Simulation summary

Calculations on LaY2B6 (No. 166) with AM05 yield a volume of 12.4 Å³/atom.
With HSE06, we obtain for neutral Pt_Mg in Mg2Pt6B (No. 123) (36-atom supercell) a density of states within about 0.4 eV of the Fermi level of 0.447 states/eV per atom.
With r2SCAN, we obtain for D03-ordered Fe3Co a density of states within about 0.4 eV of the Fermi level of 0.490 states/eV per atom, a spin polarisation near the Fermi level of -43.50 %, a largest spin moment on one atom of 2.871 μB and an orbital moment of the most magnetic element of 0.052 μB.
With mBEEF, we obtain for LaPtI (No. 164) (remark: doubtful: it includes the strain energy of another functional's geometry) a formation energy of -1.53 eV/atom.
With r2SCAN, we obtain for MnFe5Pt2Ni8 (P1) a formation energy of -0.17 eV/atom.
Calculations on KTlCl2 (No. 160) with SevenNet-l3i5 (machine-learned potential) (remark: without LO-TO splitting) yield a highest zone-center phonon of 151 cm-1.
With r2SCAN, we obtain for La2BiSbO8 (No. 82) a formation energy of -2.39 eV/atom.
With LDA, we obtain for neutral v_S (site 3 of 10) in NbW4S10 (No. 8) (relative to the pure elements, supercell of 30 atoms) (remark: doubtful: it includes the strain energy of another functional's geometry) a formation energy of 3.59 eV.
With r2SCAN, we obtain for InGaP2 (No. 123) a density of 5.406 g/cm³, a mean distance to the nearest neighbour of 2.665 Å, a mean distance from In to its 6 nearest neighbours of 2.665 Å and a mean distance from Ga to its 6 nearest neighbours of 2.665 Å.
With SevenNet-l3i5 (machine-learned potential), we obtain for ZrTiMoO6 (No. 1) a volume of 11.1 Å³/atom.
Calculations on Hf3ZrMn4Rh4Ge4 (No. 215) with PBEsol yield a transverse speed of sound in a polycrystal of 2.751 km/s and an elastic Debye temperature of 378.6 K.
With r²SCAN+D3(BJ)-ATM, we obtain for neutral H_i in CsKSiH6 (No. 216) (relative to the pure elements, supercell of 72 atoms) a formation energy of 1.26 eV.
With HSE06, we obtain for a (010) film of ScPdAu4 (about 9 Å thick (on the ordered crystal's own axes), with Cu for the outermost Au) a density of states within about 0.2 eV of the Fermi level of 0.405 states/eV per atom.
With HSE06, we obtain for Mn5Co6Si(001) (No. 71) (5.9 Å thick) (remark: doubtful: it includes the strain energy of another functional's geometry) a surface energy of 1.92 J/m2.
Calculations on neutral v_Ba in monoclinic Ba2CoSi2O7 (24-atom supercell) with rev-vdW-DF2 yield a net spin moment of the cell of 7.999 μB and a largest spin moment on one atom of 2.883 μB.
Calculations on MgHg2Zn2Te5(100) (No. 44) (8.9 Å thick) with HSE06 yield a calculated band gap of 1.71 eV.
Calculations on Pt3Pd2Cu (No. 164) with LDA yield a calculated band gap of 0.00 eV.
With r2SCAN, we obtain for PtCoNiCu3 (No. 8) a density of 11.54 g/cm³, a mean distance to the nearest neighbour of 2.467 Å, a lattice constant a of 5.242 Å, a lattice constant b of 8.496 Å, a lattice constant c of 6.641 Å and a β of the conventional cell of 101.5 °.
Calculations on Ca4MgCdP2As2 (Cm) with vdW-DF yield a formation energy of -1.12 eV/atom.
With LDA, we obtain for the (100) surface of FePt3 (I4/mmm) (7.7 Å film) a density of states within about 0.2 eV of the Fermi level of 1.178 states/eV per atom, a spin polarisation near the Fermi level of -33.26 % and a largest spin moment on one atom of 3.253 μB.
Calculations on the (11-20) surface of Pt3Cu4 (R3m) (4.0 Å film) with HSE06 yield a calculated band gap of 0.00 eV.
Calculations on ilmenite-type magnesium metastannate with PBEsol yield a formation energy of -2.14 eV/atom.
Calculations on Fe_Co (site 2 of 2) in Co6Hf2ZrSi6 (No. 12) (1 out of 12) with HSE06 yield a density of states within about 0.4 eV of the Fermi level of 0.285 states/eV per atom.
With PBEsol, we obtain for Mg6MnO8 (Fm-3m) a bulk modulus of 145 GPa.